| Formula | Symmetry | System | Method | Remark | K0 [GPa] |
|---|---|---|---|---|---|
| AgCo2CuNi12 | Cmmm | - | SevenNet-0 (machine-learned potential) | - | 194 |
| C2CuN3 | Cmcm | - | MACE-MPA-0+D3(BJ) (machine-learned potential) | doubtful: it relaxed to a cell whose proportions differ from the given one's by over 8% | 33 |
| NiWAs2 | P63/mmc | on the lattice of NiWP2 | r2SCAN | - | 305 |
| TaSn2S6 | R-3 | - | rVV10 | - | 37 |
| HfSSe3Sn | Pm | lattice parameters set to SnTiSSe3 values | r2SCAN+rVV10 | - | 47 |
| BaPbIrGe2 | I4mm | - | HSE06 | - | 84 |
| V5RuGe2 | P-4m2 | - | MACE-MPA-0 (machine-learned potential) | - | 180 |
| Cd2S3TeZn2 | Cm | - | MACE-MPA-0 (machine-learned potential) | - | 51 |